| crystal | symmetry | theory | remark | result |
|---|---|---|---|---|
| Ga2AuCu4 | No. 71 | r²SCAN | - | volume 13.7 Å^3/atom |
| ordered Zr1.5Ti0.5Bi | No. 71 | r²SCAN | - | principal component of the electric field gradient at the titanium site -4.67 ×10²¹ V/m²; titanium electric field gradient (EFG) asymmetry parameter 0.04; absolute value of the nuclear quadrupole coupling constant of titanium 27.9 MHz; highest nuclear quadrupole resonance frequency of titanium 5.97 MHz; principal component of the electric field gradient at the bismuth site 0.52 ×10²¹ V/m²; bismuth electric field gradient (EFG) asymmetry parameter 0.65 |
| Ni2ScLaSi2 | No. 164 | r²SCAN | - | mean La Bader volume 22.6 Å3; mean Sc Bader volume 9.8 Å3; mean Ni Bader volume 16.3 Å3; mean Si Bader volume 20.1 Å3 |
| TiZrSc | No. 164 | r²SCAN | - | ratio of absorption cross-section to particle volume for a small sphere suspended in water at wavelengths of 400 to 700 nm 14 μm²/μm³; ratio of absorption cross-section to particle volume for a small sphere suspended in water at wavelengths of 700 to 1350 nm 4.1 μm²/μm³ |
| Rb2SnBr2Cl4 | I4/mmm | r²SCAN+rVV10 | - | calculated minimum direct band gap with spin-orbit coupling 2.20 eV |
| Cd2PbCs2S4 | No. 12 | r²SCAN+rVV10 | - | principal component of the electric field gradient at the cesium site -3.86 ×10²¹ V/m²; cesium electric field gradient (EFG) asymmetry parameter 0.32; absolute value of the nuclear quadrupole coupling constant of cesium 0.321 MHz; highest nuclear quadrupole resonance frequency of cesium 0.068 MHz; principal component of the electric field gradient at the lead site 30.5 ×10²¹ V/m²; lead electric field gradient (EFG) asymmetry parameter 0.07 |
| Sr6N2Te3 | No. 139 | r²SCAN+rVV10 | - | principal component of the electric field gradient at the nitrogen site -0.077 ×10²¹ V/m²; nitrogen electric field gradient (EFG) asymmetry parameter 0.00; absolute value of the nuclear quadrupole coupling constant of nitrogen 0.038 MHz; highest nuclear quadrupole resonance frequency of nitrogen 0.029 MHz |
| Sc4CuAgGa2 | R-3m | r²SCAN | - | ratio of absorption cross-section to particle volume for a small sphere suspended in water at wavelengths of 400 to 700 nm 17 μm²/μm³; ratio of absorption cross-section to particle volume for a small sphere suspended in water at wavelengths of 700 to 1350 nm 7.2 μm²/μm³ |
| Cu2AlBSe4 | I-4 | r²SCAN | - | Pugh ratio (K/G) 2.07; speed of longitudinal sound waves 5.12 km s⁻¹; transverse sound velocity 2.78 km s⁻¹; average sound velocity 3.10 km s⁻¹; Θ_D 344 K; minimum lattice contribution to the thermal conductivity 0.83 W/(m K) |
| hexagonal Mn3Sn | P63/mmc | r²SCAN | - | Mn 3d projected DOS at the Fermi level (states/eV per Mn atom) 0.71; Sn 5s projected DOS at the Fermi level (states/eV per Sn atom) 0.035; Sn 5p projected DOS at the Fermi level (states/eV per Sn atom) 0.31 |
| CaRu3B2 | P6/mmm | r²SCAN | - | imaginary part of the interband dielectric function at 3 eV 9.7; imaginary part of the interband dielectric function at 5 eV 7.7 |
| Pt2MnHf8 | No. 12 | r²SCAN | - | magnetic moment 0.00 μB per atom |
| Li2GaVO4 | P-1 | r²SCAN+U | - | splitting between the top valence band and the next same-spin band 0.00 eV |
| FeMnSr3O7 | No. 107 | r²SCAN+U | - | N_v at 300 K 4.3e+19 cm⁻³; splitting between the top valence band and the next same-spin band 0.00 eV; absolute energy difference between the majority- and minority-spin VBMs 0.50 eV |
| GaZnPdRh | No. 99 | r²SCAN | - | formation energy -0.63 eV/atom |
| Al2Sr3Si4 | No. 12 | r²SCAN | - | Sr 4d projected DOS at the Fermi level (states/eV per Sr atom) 0.50; Al 3p projected DOS at the Fermi level (states/eV per Al atom) 0.28; Si 3p projected DOS at the Fermi level (states/eV per Si atom) 0.17 |
| Sc2MnPt3Si4 | P-4m2 | r²SCAN | metallic, and in good metals electrons carry most of the heat | Pugh ratio (K/G) 2.60; speed of longitudinal sound waves 5.17 km s⁻¹; transverse sound velocity 2.61 km s⁻¹; average sound velocity 2.92 km s⁻¹; Θ_D 345 K; minimum lattice contribution to the thermal conductivity 0.91 W/(m K) |
| PaLuSr2O6 | No. 14 | HSE | - | calculated band gap 5.36 eV |
| Gd5V2O12 | C2 | r²SCAN+U | - | effective mass of electrons 7.80 m₀ |
| Ir11Zn6B6 | Pmmm | r²SCAN | - | shortest Ir–B bond length 2.12 Å; nearest-neighbour Zn–Zn distance 2.50 Å; shortest Ir–Zn bond length 2.63 Å; shortest Zn–B bond length 2.63 Å |
| ZnCsH3 | No. 14 | r²SCAN shifted to the HSE06 gap | - | direct absorption onset at α = 1 μm⁻¹ 4.94 eV; calculated onset–gap separation (E_onset − E_gap) 0.29 eV; direct absorption onset at α = 10 μm⁻¹ 5.22 eV; direct absorption coefficient at 589 nm 0.00 per μm; theoretical maximum power conversion efficiency of a 0.5 μm thick solar cell from direct absorption 0.0 % |
| Ir2MgSi | No. 225 | r²SCAN | - | imaginary part of the interband dielectric function at 0.5 eV 16; imaginary part of the interband dielectric function at 0.75 eV 30; imaginary part of the interband dielectric function at 1 eV 31; imaginary part of the interband dielectric function at 1.25 eV 24; imaginary part of the interband dielectric function at 1.5 eV 21; imaginary part of the interband dielectric function at 2 eV 16 |
| MgCaSi | No. 189 | r²SCAN | - | conduction-band density-of-states effective mass 0.21 m₀; N_C (300 K) 2.4e+18 cm⁻³; energy separation between the two lowest conduction bands 1.39 eV; hole effective mass m_p* 0.26 m₀; DOS effective mass m*_DOS (holes) 0.35 m₀; N_v at 300 K 5.3e+18 cm⁻³ |
| C5H11ClN4O | No. 4 | r²SCAN + spin-orbit coupling | - | r²SCAN bandgap including SOC 4.21 eV |
| Sr2AuO3 | Immm | r²SCAN | - | calculated band gap 0.00 eV |
| HfGeSe | No. 129 | r²SCAN | - | imaginary part of the interband dielectric function at 0.5 eV 33; imaginary part of the interband dielectric function at 0.75 eV 7.8; imaginary part of the interband dielectric function at 1 eV 7.5; imaginary part of the interband dielectric function at 1.25 eV 11; imaginary part of the interband dielectric function at 1.5 eV 11; imaginary part of the interband dielectric function at 2 eV 10 |
| YbPd5Al2 | I4/mmm | r²SCAN | - | magnetic moment 0.00 μB per atom |
| Ni2Mn | No. 63 | r²SCAN | - | reflectivity for light of wavelength 450 nm 53 %; reflectivity for light of wavelength 550 nm 56 %; reflectivity for light of wavelength 633 nm 58 %; reflectivity for light of wavelength 650 nm 58 % |
| BiAlAu6Ba2 | No. 166 | r²SCAN | - | 6s orbital population per Bi atom (occupied states) 1.9; Bi 6s-band center vs. E_F (occupied states) -10.89 eV; 6p orbital population per Bi atom (occupied states) 3.8; Bi 6p-band center vs. E_F (occupied states) -2.82 eV |
| GaAl2P3O12 | No. 5 | r²SCAN shifted to the HSE06 gap | - | long-wavelength limit of the optical refractive index n_∞ 1.54; optical permittivity ε_opt 2.37; 589 nm refractive index 1.55; long-wavelength Δn 0.007; Δn at 589 nm 0.007; Abbe's number 86 |
| CoRhAs6 | C2/m | r²SCAN | - | shortest Co–As bond length 2.34 Å; shortest Rh–As bond length 2.42 Å |
| Re2K3OBr10 | No. 97 | r²SCAN+rVV10 | - | formation energy -1.13 eV/atom |